First-principles data

| Crystal | Space group | Case | Theory | Remark | Result |
|---|---|---|---|---|---|
| As3 P1 Si2 Zn2 | No. 5 | point defect V_{As}, on the 4c site with fractional coordinates (0.25, 0.76, 0.26) | r2SCAN with HSE06 band edges | - | unpaired-spin count for q = +1 0.00; unpaired-spin count for q = 0 1; unpaired-spin count for q = -1 0.00; unpaired-spin count for q = -2 1 |
| ThZn4 | I4/mmm | (112) surface, ending in Zn over ThZn2 | r2SCAN | - | change in distance of the outermost Zn atoms from the slab midplane on relaxation -0.22 angstrom |
| brownmillerite C2A | - | point defect Li_{Ca} | DD-RSH-CAM | further charges may be stable | emission bandwidth at 300 K for electron capture by a center of charge 0 0.84 eV |
| strontium dihydroxide | No. 62 | point defect V_{H}, on the 4c site with fractional coordinates (0.41, 0.25, 0.19) | r2SCAN with HSE06 band edges | - | unpaired-spin count for q = +1 0.00; unpaired-spin count for q = 0 1; unpaired-spin count for q = -1 0.00 |
| Cd1 Cs1 Er1 Te3 | No. 63 | point defect In_{Cd} | DD-RSH-CAM | 4f levels left out | (-/+) charge transition level above the VBM 1.99 eV; (-/+) charge transition level below the CBM 0.56 eV |
| As1 Cd2 P3 Si2 | No. 5 | - | r2SCAN | - | volume 22 Å^3/atom |
| O6 Rh1 Sb1 Sr2 | No. 14 | (010) face, outermost layer 2 O, subsurface Sr, from the bulk band edges | HSE06 | - | ionization energy 6.2 eV |
| Sr2FeIr | R3m | - | r2SCAN+rVV10 | - | calculated band gap energy E_g of the free-standing monolayer 0.00 eV |
| Ag2 S4 Si1 Zn1 | No. 7 | point defect V_{Zn}, at the chemical potential limit most favorable to the defect | r2SCAN with HSE06 band edges | further charges may be stable | defect formation energy of the +3 charge state for E_F at the valence band edge 1.98 eV; defect formation energy of the +2 charge state for E_F at the valence band edge 1.23 eV; defect formation energy of the +1 charge state for E_F at the valence band edge 1.57 eV; defect formation energy of the 0 charge state for E_F at the valence band edge 1.71 eV; defect formation energy of the -1 charge state for E_F at the valence band edge 2.66 eV; defect formation energy of the -2 charge state for E_F at the valence band edge 3.25 eV |
| Ag4 Au2 Ba3 | No. 12 | (010) face, outermost layer Ag4 Au2 Ba3, subsurface Ag4 Au2 Ba3 | r2SCAN | - | change in distance of the outermost Ba atoms from the slab midplane on relaxation -0.20 angstrom; change in distance of the outermost Ag atoms from the slab midplane on relaxation 0.02 angstrom; change in distance of the outermost Au atoms from the slab midplane on relaxation -0.10 angstrom |
| diopside-type CaMgGe2O6 | - | point defect V_{Ge} | r2SCAN with HSE06 band edges | - | zero-phonon transition energy for hole capture by the q = -1 defect 2.72 eV; E_rel (h⁺ capture at q = -1) 1.40 eV; mean energy of the phonons coupled to hole capture by a centre of charge -1 56 meV; lower limit on the Huang–Rhys factor for hole capture by a center of charge -1 25.2; crossing-point barrier for nonradiative multiphonon hole capture by the center in charge state -1 0.31 eV; emission maximum assuming radiative hole capture by a center of charge -1 1.32 eV |
| cubic Laves phase HfW2 | - | (110) face, outermost layer W, subsurface HfW and, on the other side, outermost layer HfW, subsurface W | r2SCAN | - | averaged surface energy E_surf 3.33 J/m^2; mean tensile surface stress averaged over in-plane directions 2.9 N/m |
| wurtzite aluminium nitride | No. 186 | Hf_{Al}–Zn_{Al} complex | HSE06 | - | (0/+) charge transition level above the VBM 0.41 eV; donor ionization energy (0/+) 5.19 eV; acceptor ionization energy (-/0) 5.38 eV; (-/0) charge transition level below the CBM 0.22 eV |
| baddeleyite-type hafnium dioxide | - | La_{Hf}–Lu_{Hf} complex | PBE0 | the host may rearrange around La_Hf–Lu_Hf(0) | complex binding energy (positive means attraction) for (La_{Hf}-Lu_{Hf})[0] from La_{Hf}[0] + Lu_{Hf}[0] 0.96 eV |
| O6 Se2 Ti1 | No. 14 | point defect F_{O}, lattice site 4e (0.1, 0.05, 0.75), growth environment where the defect forms most readily | r2SCAN with HSE06 band edges | - | defect formation energy of the +1 charge state for E_F at the valence band edge -1.89 eV; defect formation energy of the 0 charge state for E_F at the valence band edge 0.94 eV; defect formation energy of the -1 charge state for E_F at the valence band edge 3.94 eV |
| wurtzite gallium mononitride | - | Al_{Ga}–O_{N} complex | r2SCAN | - | relative energy of the most stable configuration found at 3.23 Å separation (q = +1, closest pair set to zero) 0.04 eV; relative energy of the most stable configuration found at 3.73 Å separation (q = +1, closest pair set to zero) 0.05 eV; relative energy of the most stable configuration found at 3.74 Å separation (q = +1, closest pair set to zero) 0.05 eV; relative energy of the most stable configuration found at 4.54 Å separation (q = +1, closest pair set to zero) 0.06 eV |
| Gd1 K1 O3 Pd1 | No. 12 | (100) face, outermost layer O, subsurface GdO | r2SCAN | - | mean in-plane tensile surface stress 1.6 N/m |
| CdSiAsP | Cc | Si vacancy | HSE06 | further charges may be stable | (+/2+) charge transition level above the VBM 0.54 eV; (+/2+) charge transition level below the CBM 1.28 eV; (0/+) charge transition level above the VBM 0.65 eV; donor ionization energy (0/+) 1.17 eV; (2-/0) charge transition level above the VBM 1.31 eV; (2-/0) charge transition level below the CBM 0.51 eV |
| PX-phase lead titanium oxide | - | (001) face, outermost layer a half-occupied layer of PbTiO3, subsurface PbTiO3 | r2SCAN | - | mean in-plane tensile surface stress 0.8 N/m |
| MgHgSe2 | P3m1 | F on Se's site, site 1b at 1/3 2/3 0.11, in the growth that favours it most | r2SCAN+rVV10 with HSE06 band edges | further charges may be stable | defect formation energy of the +1 charge state for E_F at the valence band edge 0.79 eV; defect formation energy of the -1 charge state for E_F at the valence band edge 2.89 eV |
| gamma-indium(II) selenide | - | point defect Cl_{Se}, 3a site (0, 0, 0.28), most favorable growth conditions for the defect | r2SCAN+rVV10 with HSE06 band edges | - | defect formation energy with E_F halfway between the VBM and CBM 0.65 eV |
| Gd1.75Y0.25O3 | No. 206 | configurationally random alloy | HSE06 | - | calculated VBM–CBM gap 5.2 eV |
| Mo1 Se16 W7 | No. 187 | point defect Fe_{W}, 3k position, fractional coordinates 0.83, 0.17, 0.5 | r2SCAN+rVV10 with HSE06 band edges | - | (0/+) charge transition level above the VBM 0.21 eV; donor ionization energy (0/+) 1.27 eV; acceptor ionization energy (-/0) 0.88 eV; (-/0) charge transition level below the CBM 0.60 eV; (2-/-) charge transition level above the VBM 1.21 eV; (2-/-) charge transition level below the CBM 0.27 eV |
| Ca3 N3 V1 | No. 63 | point defect O_{N}, at (x, y, z) = (0.19, 0.62, 0.25), Wyckoff 8g | r2SCAN with HSE06 band edges | - | unpaired-spin count for q = +1 0.00; unpaired-spin count for q = 0 1 |